First-principles data

wurtzite AlN with Mg on 25% of the cation sites and Hf on 25% of the cation sites, with the dopants confined to every second basal plane, stress-free, Al24Mg12Hf12N48 cell by r²SCAN+rVV10 → volume per cation site 24.13 Å³, c/a ratio 1.560, mean internal parameter u 0.3884
(101)-oriented α-cristobalite SiO2 with a single-silanol surface concentration of 4.9 × 10¹⁴ cm⁻², adsorbed product of the step O-AlEt2* + H2O → O-AlEt(OH)* + C2H6 (earlier: AlEt3 monomer binds at O-H and loses Et as C2H6), surface coverage 0.61 nm⁻² by r²SCAN on r²SCAN+rVV10 geometries (remark: the product may have lower forms) → shift of the vacuum level by the adsorbate (relative to the adsorbate-free surface) -0.17 eV
otherwise clean Si0.5Ge0.5(001)-2×1, strained to the lattice of Si (−2.0%), reaction SiCl2* → SiCl* + Cl* (decomposition of an adsorbed fragment; the group's Cl moves to a surface Si atom that is two bonds from its site) bridging the two atoms of one dimer (Si and Si), 2.36 nm² cell by transition-state theory on rev-vdW-DF2//r²SCAN+rVV10 (remark: r2SCAN+rVV10 missed its lab check on barriers; one random arrangement of the alloy) → log10 of the rate constant of crossing the barrier in s⁻¹ (400 °C) 9.5, log10 of the rate constant of crossing the barrier in s⁻¹ (600 °C) 10.2, log10 of the rate constant of crossing the barrier in s⁻¹ (800 °C) 10.6, log10 of the rate constant of crossing the barrier in s⁻¹ (1000 °C) 10.9
amorphous TiO2 with 4.1 OH per nm², reaction [C4H9O3P]H* + MoCl5 → [C4H9O3P]MoCl4* + HCl at a full inhibitor layer of butylphosphonic acid (bound by BuPO3H2 + OH* → PC4H10O3* + H2O; 3.4 per nm²), less one molecule per cell,, 1.46 nm² cell, gas at 10 Pa by transition-state theory on r²SCAN+rVV10 (remark: not checked against measurements; from a constrained structure, not a true saddle; one patch of a glass that a learned potential made; the products lie above the transition state; the reference layer relaxed to a lower form; with estimated vibrations) → Arrhenius activation energy of the reaction from the adsorbed state (400 °C) 0.62 eV, log10 of the prefactor of the reaction from the adsorbed state in s⁻¹ (400 °C) 13.2, log10 of the rate constant of the reaction from the adsorbed state in s⁻¹ (400 °C) 8.5, log10 of the reaction probability per collision (400 °C) -1.6